We ran r2SCAN on a LaAuGe(20-23) slab (P63mc, hexagonal) and found that its surface formation energy is 1.10 J/m².

When a Cd2Sb2O7(010) slab (Imma, orthorhombic) is calculated with r2SCAN, the surface formation energy is 1.53 J/m².

When a SnGe11N16(10-2) slab (Pm, monoclinic) is calculated with r2SCAN (remark: may be polar), the surface formation energy is 1.65 J/m².

We ran r2SCAN on the (110) surface of Cs8Hg7NiH8F48 (Cm) (no spin) (remark: perhaps lowered by a distortion) and found that its surface formation energy is 0.21 J/m².

We ran r2SCAN on a Mn11Pd21(100) slab (P4/mmm, tetragonal) and found that its surface formation energy is 1.65 J/m².

We ran r2SCAN on the (001) surface of Hf4N3 (C2/m) and found that its surface formation energy is 2.08 J/m².

When the (112) surface of Cr3Si4 (I4/mmm) (no spin) is calculated with PBEsol, the surface formation energy is 2.37 J/m².

When a CaGa2(10-13) slab (P63/mmc, hexagonal) is calculated with r2SCAN, the surface formation energy is 1.01 J/m².

When an In4Se3S2(40-1) slab (C2/m, monoclinic) is calculated with r²SCAN+rVV10, the surface formation energy is 0.41 J/m².

We ran r2SCAN on a La2Rh4In3(130) slab (Cmce, orthorhombic) and found that its surface formation energy is 1.19 J/m².

We ran r2SCAN on a CaRh3Si2(130) slab (Imma, orthorhombic) (remark: perhaps lowered by a distortion) and found that its surface formation energy is 1.82 J/m².

We ran r²SCAN+rVV10 on the (110) surface plane of CaYO(BO3) (Pnma, orthorhombic) and found that its surface formation energy is 1.06 J/m².

When a 312 MAX phase Ti3SnC2(20-21) slab is calculated with r2SCAN, the surface formation energy is 1.94 J/m².

When a CaFe2O4(130) slab (Cmcm, orthorhombic) is calculated with r²SCAN+U, the surface formation energy is 0.89 J/m².

We ran r2SCAN on a MgZnSn(10-13) slab (P63mc, hexagonal) and found that its surface formation energy is 0.70 J/m².

When a Fe3Co(311) slab (P4/mmm, tetragonal) is calculated with RPBE, the surface formation energy is 2.32 J/m².